Simulation summary

According to BEEF-vdW, a neutral Ti-site vacancy (next to 8 Al and 4 Ti) in Ti3AgAl4 in P2/m, monoclinic (periodic cell with 32 atoms) has a DOS within ~0.4 eV of E_F of 0.734 states/eV per atom.
According to r2SCAN, MgNi2In4 in R-3m, rhombohedral has a DOS within ~0.2 eV of E_F of 0.452 states/eV per atom.
According to PBEsol+D3(BJ), Cd4SeTe3 in Amm2 (remark: doubtful: the gap is so narrow that the bands may be inverted) has an effective mass of electrons of 0.04 mₑ.
According to PBEsol, a neutral C vacancy (5-fold site) in GdAl3C3 in P63/mmc (42-atom cell) has a DOS within ~0.4 eV of E_F of 0.135 states/eV per atom, a spin polarization near the Fermi level of -14.20 %, a total spin magnetic moment of the cell of 42.57 Bohr magnetons and a largest local magnetic moment (spin contribution) of 6.931 Bohr magnetons.
According to PBEsol, the (100) surface plane of Y2Ni2Sn in P4/mbm, tetragonal (7.3 Å thick) has a WF of 3.2 eV.
At the LDA level, a slab cut parallel to the (11-20) plane of CdInSbSe (approximately 9 Å thick, indexed in the ordered unit cell, with P on the outermost Sb sites) shows an E_vac − E_CBM of 4.5 eV.
At the r2SCAN level, Zn-site Pb in tetragonal ZnV2O4 (1 of 4 replaced) (remark: not the ground state; doubtful: the cells may differ in a second way, such as a distortion that only some of them made, so their differences needn't come from the stated change) shows a DOS within ~0.4 eV of E_F of 0.437 states/eV per atom.
At the MACE-MPA-0 (machine-learned potential) level, the (0001) surface plane of Ca2IrZn6 in P-3m1, trigonal (11.9 Å thick) shows a surface energy σ of 0.8 J/m².
At the SevenNet-l3i5 (machine-learned potential) level, CrRh4 in I4/m, tetragonal shows a lowest zone-centre optic mode frequency (negative when imaginary) of 115.8 cm⁻¹.
According to r2SCAN, SrTeO3 in P21/c, monoclinic has a theoretical largest gap near E_F of 4.127 eV and a theoretical E_LUMO − E_HOMO of 4.127 eV.
According to HSE06, the (0001) surface plane of Ni in R-3m, rhombohedral (12.0 Å thick) has a total magnetic moment per atom of 0.8 μ_B/atom.
According to PBEsol, the (010) surface plane of Ba2SiO4 in P21/m, monoclinic (14.2 Å thick) has a theoretical lowest direct bandgap of 3.721 eV.